Calculations on the point defect O_i[0] in trigonal Al2C2Cr3Ta (P3m1) (32-site supercell) with TM (remark: doubtful: the average over energy may be far from the value at the Fermi level itself, and can even change the other way) yield a near-Fermi-level density of states (DOS, window half-width ≈ 0.4 eV) of 0.698 states/eV per atom.
With r²SCAN, we obtain for Ga substituting for Pt (11-fold site) in Pt2Ge (P31m) (1 in 18) a near-Fermi-level density of states (DOS, window half-width ≈ 0.4 eV) of 0.194 states/eV per atom.
With LDA, we obtain for trigonal Mo2Nb2S3Se5 (P3m1) a near-Fermi-level density of states (DOS, window half-width ≈ 0.4 eV) of 0.418 states/eV per atom.
Calculations on the point defect V_Si[0] (site 2 of 2) in tetragonal BaMg2Si2Sr (P4mm) (24-site supercell) with HSE yield a near-Fermi-level density of states (DOS, window half-width ≈ 0.4 eV) of 0.277 states/eV per atom.
Calculations on the point defect Re_Ru in cubic Ca2O7Ru2 (Fd-3m) (on 1 of 8 sublattice sites) with HSE12s (remark: doubtful: the cell isn't fully relaxed) yield a near-Fermi-level density of states (DOS, window half-width ≈ 0.4 eV) of 0.024 states/eV per atom, a spin polarization ratio near the Fermi energy of 4.68 %, a M_tot per cell of 5 μ_B and a largest on-site spin moment of 1.872 μ_B.
Calculations on the point defect Sb_Sn in trigonal S6Sn2Ti (P-31m) (25% Sb doping) with LDA yield a near-Fermi-level density of states (DOS, window half-width ≈ 0.4 eV) of 0.276 states/eV per atom.
With BEEF-vdW, we obtain for the point defect Mo_Co[0] in cubic AlCo2Mo (Fm-3m) (32-site supercell) a near-Fermi-level density of states (DOS, window half-width ≈ 0.4 eV) of 0.751 states/eV per atom, a spin polarization ratio near the Fermi energy of 26.57 %, a M_tot per cell of 20.3 μ_B and a largest on-site spin moment of 1.298 μ_B.
Calculations on the point defect v_N[0] (site 3 of 4) in tetragonal N4V3W3 (P4mm) (40-site supercell) with r²SCAN yield a near-Fermi-level density of states (DOS, window half-width ≈ 0.4 eV) of 0.487 states/eV per atom.
With WC, we obtain for cubic Au12Ge (Im-3) (remark: doubtful) a near-Fermi-level density of states (DOS, window half-width ≈ 0.4 eV) of 0.361 states/eV per atom.
With r²SCAN, we obtain for the point defect Nb_Ta in tetragonal MnPt2Ta (P4/mmm) (on 1 of 8 sublattice sites) (remark: doubtful: the average over energy may be far from the value at the Fermi level itself, and can even change the other way) a near-Fermi-level density of states (DOS, window half-width ≈ 0.4 eV) of 0.395 states/eV per atom and a spin polarization ratio near the Fermi energy of -39.35 %.
With GGA-PBEsol, we obtain for the point defect V_Zn[0] (next to 6 Hf, 3 In and 2 Zn) in orthorhombic Hf2InZn3 (Fmmm) (36-site supercell) a near-Fermi-level density of states (DOS, window half-width ≈ 0.4 eV) of 0.537 states/eV per atom.
Calculations on monoclinic Ag2GaY8 (C2/m) with LDA yield a near-Fermi-level density of states (DOS, window half-width ≈ 0.4 eV) of 0.973 states/eV per atom.
With HSE, we obtain for monoclinic As2Ni3Sb2 (P2_1/c) a near-Fermi-level density of states (DOS, window half-width ≈ 0.4 eV) of 0.366 states/eV per atom.
With r²SCAN, we obtain for the point defect V_P[0] (site 3 of 3) in tetragonal Ca2Cu6P5 (I4/mmm) (26-site supercell) a near-Fermi-level density of states (DOS, window half-width ≈ 0.4 eV) of 0.212 states/eV per atom.
Calculations on hexagonal Au2Ga2Sb (P6_3/mmc) with LDA yield a near-Fermi-level density of states (DOS, window half-width ≈ 0.4 eV) of 0.363 states/eV per atom.
With r²SCAN, we obtain for the point defect O_i[0] in monoclinic Cu2Hf3Zn9 (C2/m) (28-site supercell) a near-Fermi-level density of states (DOS, window half-width ≈ 0.4 eV) of 0.342 states/eV per atom.
With HISS, we obtain for the point defect Fe_Cr in hexagonal CrTi (P6_3/mmc) (on 1 of 18 sublattice sites) (remark: doubtful: the cell isn't fully relaxed) a near-Fermi-level density of states (DOS, window half-width ≈ 0.4 eV) of 0.598 states/eV per atom.
Calculations on monoclinic Co6Cu (C2/m) with r²SCAN yield a near-Fermi-level density of states (DOS, window half-width ≈ 0.4 eV) of 0.743 states/eV per atom, a spin polarization ratio near the Fermi energy of -63.67 % and a largest on-site spin moment of 1.929 μ_B.
With LDA, we obtain for the point defect As_Se (next to 1 Mo and 2 Ti) in a sheet of MoSe4Ti (12.5% As doping) a near-Fermi-level density of states (DOS, window half-width ≈ 0.4 eV) of 0.742 states/eV per atom.
Calculations on trigonal AgAu2Ga2Sc (P-3m1) with r²SCAN-L yield a near-Fermi-level density of states (DOS, window half-width ≈ 0.4 eV) of 0.465 states/eV per atom.
With WC, we obtain for a neutral O interstitial in SrZn3Ga (I4mm) (25-atom cell) a near-Fermi-level density of states (DOS, window half-width ≈ 0.4 eV) of 0.341 states/eV per atom.
With r²SCAN, we obtain for the point defect V_Rb[0] in tetragonal AsMnRb (P4/nmm) (24-site supercell) a near-Fermi-level density of states (DOS, window half-width ≈ 0.4 eV) of 0.409 states/eV per atom, a M_tot per cell of 0.000 μ_B and a largest on-site spin moment of 3.764 μ_B.
With r²SCAN+SOC, we obtain for the point defect W_Bi in cubic BiPtSe (P2_13) (on 1 of 8 sublattice sites) a near-Fermi-level density of states (DOS, window half-width ≈ 0.4 eV) of 0.438 states/eV per atom.
With r²SCAN+SOC, we obtain for the point defect V_Al[0] (site 1 of 6) in orthorhombic Al12NbTiW2 (Pmmm) (32-site supercell) a near-Fermi-level density of states (DOS, window half-width ≈ 0.4 eV) of 0.212 states/eV per atom.
Calculations on a neutral Cu vacancy (site 1 of 5) in NiCu5 (Amm2) (36-atom cell) with r²SCAN yield a near-Fermi-level density of states (DOS, window half-width ≈ 0.4 eV) of 0.524 states/eV per atom.
Calculations on cubic O6OsSr2Ti (Fm-3m) with HISS (remark: doubtful: the cells may be in different spin or electronic states, so their differences needn't come from the stated change) yield a near-Fermi-level density of states (DOS, window half-width ≈ 0.4 eV) of 0.228 states/eV per atom.
With HISS, we obtain for orthorhombic Ge3Si3Ti10 (Amm2) a near-Fermi-level density of states (DOS, window half-width ≈ 0.4 eV) of 0.388 states/eV per atom.
Calculations on rhombohedral Al3Cu3Pt (R3m) with vdW-DF2 yield a near-Fermi-level density of states (DOS, window half-width ≈ 0.4 eV) of 0.336 states/eV per atom.
Calculations on Fe substituting for Co (10-fold site) in Co2Ni2GeSi3 (Pm) (1 in 8) with r²SCAN yield a near-Fermi-level density of states (DOS, window half-width ≈ 0.4 eV) of 0.314 states/eV per atom, a spin polarization ratio near the Fermi energy of -6.23 %, a M_tot per cell of 1.764 μ_B and a largest on-site spin moment of 1.180 μ_B.
Calculations on the point defect Pd_Ni (next to 4 Cu and 8 Ni) in monoclinic CuNi3 (C2/m) (on 1 of 27 sublattice sites) with r²SCAN yield a near-Fermi-level density of states (DOS, window half-width ≈ 0.4 eV) of 0.974 states/eV per atom, a spin polarization ratio near the Fermi energy of -68.18 %, a M_tot per cell of 16.74 μ_B and a largest on-site spin moment of 0.680 μ_B.
With HSE, we obtain for a neutral Ir interstitial in Mg2IrSi2 (P4/mbm) (40-atom cell) a near-Fermi-level density of states (DOS, window half-width ≈ 0.4 eV) of 0.156 states/eV per atom.
With GGA-PBEsol, we obtain for monoclinic Hf2MoSi4Ti3 (Pm) a near-Fermi-level density of states (DOS, window half-width ≈ 0.4 eV) of 0.508 states/eV per atom and a ΔE_mix vs. P4/m Hf5MoSi4 and P4/m Ti5MoSi4 of 33.28 meV/atom.